1. the gas-phase dissociative ionization e⁻ + SiCl3(OtBu) → SiCl3 + OtBu⁺ (rearranged) + 2 e⁻: PBE0-D3(BJ)//ωB97X-D3(BJ) (remark: not checked against measurements) thermodynamic energy threshold E_thr at 0 K 10.72 eV